Formula, Symmetry, Case, Theory, Remark, Substitution energy [eV]
La8P3SbTe4, "R-3m, No. 166", "As replacing P, 1 in every 6 substituted", PET-OMAD-S (machine-learned potential), -, 0.10
CrRhAs, P31m, "V substituting for Cr, 1 in 9", DFT (r2SCAN), not the ground state, -0.18
B2 MnPd, Pm-3m, "Ni substituting for Pd, 1 in 16", MACE-MPA-0 (machine-learned potential), -, 0.60
Zn2Mo3O8, P63mc, "Si substituting for O (next to 2 Mo and 1 Zn), 1 in 16", r2SCAN+D3(BJ), doubtful: the reference from which the result counts may be unsound, 3.82
AlBIn2P4, "Amm2, No. 38", "Zn replacing Al, 1 in every 4 substituted", DFT (r2SCAN), -, 1.30
La3AlO, Cmcm, "Zr substituting for La (15-fold site), 1 in 18", DFT-PBEsol, -, 0.29
CrIr3, "Pm-3m, No. 221", "Nb replacing Ir, 1 in every 24 substituted", DFT-PBEsol, -, 0.02
Sc4IrZn3, P4/mmm, "Ta substituting for Sc, 1 in 16", PET-OMAD-S (machine-learned potential), -, 1.28